Cu2F6FeRb [Fm-3m] by PBE+U => V/N 18.1 Å3/atom